Computed values

formula; space group; functional; remark; result; expt.
Ca3EuN2I2; P3m1; r2SCAN; -; "distance to the next valence band of its spin 0.00 eV; distance to the valence top of the other spin 1.98 eV"; -
orthorhombic AcLiO2; Cmcm, #63; r2SCAN shifted to the HSE06 gap; -; "onset of direct absorption at 1 per μm 5.17 eV; theoretical onset above band gap 1.15 eV; onset of direct absorption at 10 per μm 6.33 eV; direct absorption at 589 nm 0.00 per μm; efficiency of an ideal solar cell 0.5 μm thick by direct absorption 0.0 %"; -
orthorhombic K3GdB2O6; Pnnm, #58; r2SCAN shifted to the HSE06 gap; -; "onset of direct absorption at 1 per μm 5.76 eV; theoretical onset above band gap 0.95 eV; onset of direct absorption at 10 per μm 6.85 eV; direct absorption at 589 nm 0.00 per μm; efficiency of an ideal solar cell 0.5 μm thick by direct absorption 0.0 %"; -
monoclinic RhHo2Ge2; C2/m, #12; r2SCAN; -; mean interband ε2 from 800 to 2500 nm 27; -
ZrMnAs2; P4/nmm; r2SCAN; -; "field gradient Vzz (Zr) -3.16 ×10²¹ V/m²; field gradient's asymmetry (Zr) 0.00; quadrupole coupling size (Zr) 13.5 MHz; highest NQR line (Zr) 4.04 MHz; field gradient Vzz (Mn) 4.23 ×10²¹ V/m²; field gradient's asymmetry (Mn) 0.00"; -
Sr4CuIn3; Pmm2; r2SCAN; metallic, and in good metals electrons carry most of the heat; "bulk over shear modulus 1.78; longitudinal sound speed 3.17 km/s; transverse sound speed 1.79 km/s; mean sound speed 1.99 km/s; Debye temperature 183 K; minimum lattice thermal conductivity 0.36 W/(m K)"; -
tetragonal YCaLi2F8; I-4, #82; r2SCAN; -; volume 12.1 Å³ per atom; -
SrPd2Ag2Al; Cmmm; r2SCAN; -; "plasma frequency 5.56 eV; rms Fermi velocity 7.56 ×10⁵ m/s; resistivity times mean free path 13.0 ×10⁻¹⁶ Ω m²; lowest plasma frequency 4.48 eV; highest plasma frequency 6.24 eV; resistivity times mean free path along best axis 10.8 ×10⁻¹⁶ Ω m²"; -
orthorhombic Ba2RbSbO5; Immm, #71; r2SCAN; -; formation energy -2.32 eV per atom; -
UIn3; Pm-3m; r2SCAN; -; "mean Bader charge (U) 1.14 e; mean Bader charge (In) -0.38 e"; -
monoclinic TaCa2Li3Se6; C2/m, #12; r2SCAN shifted to the HSE06 gap; -; "theoretical onset above band gap 0.29 eV; onset of direct absorption at 10 per μm 2.17 eV; direct absorption at 589 nm 7.3 per μm; efficiency of an ideal solar cell 0.5 μm thick by direct absorption 20.3 %"; -
tetragonal ZnPdRhHf; I-4m2, #119; r2SCAN; -; "shear modulus 69.6 GPa; Young's modulus 185 GPa; Poisson ratio 0.33; density 12.2 g/cm³; hydrostatic bulk modulus 183 GPa; universal anisotropy index 0.99"; -
orthorhombic arsenic monosulfide (AsS); Pbcn, #60; r2SCAN+rVV10 shifted to the HSE06 gap; -; "refractive index at 589 nm (along a) 3.86; refractive index at 589 nm (along b) 3.24; refractive index at 589 nm (along c) 3.68"; AsS (realgar, P21/c): refractive index 2.68 (biaxial crystal), refractive index 2.684 (at 589 nm, biaxial crystal)
orthorhombic Ga3PtBa4; Pmm2, #25; r2SCAN; -; states at the Fermi level 0.98 per eV per atom; -
monoclinic Sn2NpK3Se6; C2/m, #12; r2SCAN+rVV10; -; "band centre from the Fermi level (filled shells, Sn 5s) -5.66 eV; electrons per atom (filled shells, Sn 5p) 1.7; electrons per atom (filled shells, Se 4p) 4.7; band centre from the Fermi level (filled shells, Se 4p) -2.42 eV"; -
tetragonal Tl2GeIBrCl2; I4mm, #107; r2SCAN+rVV10; -; "field gradient Vzz (Ge) -1.72 ×10²¹ V/m²; field gradient's asymmetry (Ge) 0.00; quadrupole coupling size (Ge) 8.16 MHz; highest NQR line (Ge) 1.36 MHz; field gradient Vzz (I) 14.3 ×10²¹ V/m²; field gradient's asymmetry (I) 0.00"; -
Y4Ni3C5; C2/m; r2SCAN; -; "mean Bader basin volume (Y) 15.2 Å³; mean Bader basin volume (Ni) 16.6 Å³; mean Bader basin volume (C) 12.9 Å³"; -
orthorhombic Cu2LiFrCl4; I222, #23; r2SCAN+rVV10 shifted to the HSE06 gap; -; "refractive index at 589 nm (along a) 1.74; refractive index at 589 nm (along b) 1.72; refractive index at 589 nm (along c) 1.75"; -
monoclinic AgSe5; Cc, #9; r2SCAN+rVV10; -; "electrons per atom (filled shells, Ag 4d) 9.7; band centre from the Fermi level (filled shells, Ag 4d) -4.13 eV; electrons per atom (filled shells, Se 4p) 4.2; band centre from the Fermi level (filled shells, Se 4p) -3.21 eV"; -
tetragonal AuCu3Ti4; P4mm, #99; r2SCAN; -; "absorption of a small sphere in water (400 to 700 nm) 14 μm²/μm³; absorption of a small sphere in water (700 to 1350 nm) 3.7 μm²/μm³"; -
orthorhombic TlLiNa2Br4; Cmcm, #63; r2SCAN; -; r2SCAN gap without the coupling 4.49 eV; -
orthorhombic MgNiFeO9P2; Pnma, #62; r2SCAN+U; -; net magnetic moment 0.00 μB per atom; -
monoclinic Rh5Dy8C12; C2/m, #12; r2SCAN; -; states at the Fermi level 0.20 per eV per atom; -
tetragonal BiMnNa; P4/nmm, #129; r2SCAN+rVV10 shifted to the HSE06 gap; -; "theoretical onset above band gap 0.05 eV; onset of direct absorption at 10 per μm 1.64 eV; direct absorption at 589 nm 18 per μm; efficiency of an ideal solar cell 0.5 μm thick by direct absorption 31.3 %"; -